First-principles data

| crystal | symmetry | functional | result | lab value |
|---|---|---|---|---|
| tetragonal CdAs2 | I4122 | the RPA on a reaction (on r2SCAN's orbitals) | energy to give off solid Cd by the RPA 0.34 eV per Cd atom | - |
| Li2Si | I4/mmm | r2SCAN | density 1.51 g/cm³; energy above competing phases 132 meV/atom; cohesive energy 2.75 eV/atom; states at Fermi level 0.26 per eV per atom | Li2Si (C2/m): density = 1.364 g/cm³ |
| YTiN | Cmcm | r2SCAN | energy of formation -1.20 eV/atom | - |
| orthorhombic LiB2C5N | Imm2 | HSE06 | calculated band gap 1.10 eV | - |
| orthorhombic TmFeO3 | Pnma | r2SCAN+U | shear modulus 94 GPa; Young's modulus 243 GPa | - |
| triclinic Bi2ZnFeTe5 | P-1 | r2SCAN+rVV10 | density 6.83 g/cm³; energy above competing phases 35 meV/atom; cohesive energy 2.95 eV/atom | - |
| Mn7Se8 | C2/m | r2SCAN | shear modulus 20 GPa; Young's modulus 53 GPa | - |
| Lu2RuO6 | P-1 | HSE06 | net moment 0.00 μB/atom | - |